Calculated properties

| compound | space group | case | theory | result |
|---|---|---|---|---|
| Ti₄GeSSe₉ | No. 8 | on the lattice of Sn4GeSSe9 | r2SCAN+D3(BJ) | mean distance to the nearest neighbour 2.490 Å; mean distance from the Ti site to its 6 nearest neighbours 2.589 Å |
| Mg₂SrSb₂O₈ | No. 148 | +0.75% biaxial strain in the (0001) plane | r2SCAN | mean electron effective mass 0.38 electron masses |